DFT results

We ran DD-r2SCANH+SOC on CsInS2 (space group C2/c) and found that its computed electronic band gap is 4.62 eV.

When Ag2CdSe2SiTe2 (space group C2) is calculated with HSE06, the computed electronic band gap is 1.28 eV.

We ran mBJ on ordered Sn0.25Si0.75 (space group P-3m1) (at 1.5 GPa) and found that its computed electronic band gap is 0.44 eV.

We ran HSE06 on Cu3Sn4 (space group C2/m) (+1.12% shear strain between [100] and [010]) and found that its computed electronic band gap is 0.00 eV.

When CsLiTe (space group P4/nmm) is calculated with HSE06, the computed electronic band gap is 3.06 eV.

We ran r2SCAN0 on ordered Hf0.5Ti0.5S2 (space group P-3m1) (+3.6% biaxial strain in the (0001) plane) and found that its computed electronic band gap is 1.94 eV.

We ran HISS on As3Be2PPbSn (space group P1) and found that its computed electronic band gap is 0.79 eV.

We ran HISS+SOC on Cu2Hg2In2S5Te (space group P1) and found that its computed electronic band gap is 0.84 eV.

When α-CaF2 (+1.5% uniaxial strain along [110]) is calculated with CAM-B3LYP, the computed electronic band gap is 12.55 eV. In experiments on unstrained CaF2 (Fm-3m), the band gap is 12.6 eV.

We ran HSE06 on rhombohedral Ca3SiO5 (space group R3m) (-1.2% biaxial strain in the (10-10) plane) and found that its computed electronic band gap is 4.81 eV.

We ran HSE06 on VW (space group Cmmm) (on the lattice of TaW) and found that its computed electronic band gap is 0.00 eV.

We ran optB86b-vdW on SbTeSe (space group P-1) and found that its computed electronic band gap is 0.00 eV.

When ScInGa2N4 (space group I-4) is calculated with DD-r2SCANH, the computed electronic band gap is 3.43 eV.

When BaLa4Mg2O10Sr (space group I422) is calculated with HSE06, the computed electronic band gap is 5.05 eV.

We ran r2SCAN on AsCd2Ge2P3 (space group C2) (-1% uniaxial strain along [100]) and found that its computed electronic band gap is 0.96 eV.

We ran OFR2 on MoSi2-type AlAu2 (+0.8% uniaxial strain along [110]) and found that its computed electronic band gap is 0.00 eV. Experiment gives unstrained AlAu2 (phase not stated) a band gap of 0 eV (metallic, no gap).